DFT results

BaAuGe (P63/mmc), neutral Ge interstitial, 24-atom cell, from the pure elements / BEEF-vdW (remark: doubtful: it includes the strain energy of another functional's geometry) / formation energy E_f: 0.43 eV
Cu6Zn5Al (Cmmm), (010) surface, 6.3 Å film / r2SCAN+rVV10 / calculated band gap Eg: 0.00 eV
CrSi (chromium monosilicide) (P4/nmm, no. 129), (110) slab, 10.6 Å thick film / PET-OMat-S (machine-learned potential) / surface energy: 1.79 J/m^2
CdHg3Se2S2 (Cmm2) / PET-MAD-S 1.6 (machine-learned potential) / bulk modulus: 51 GPa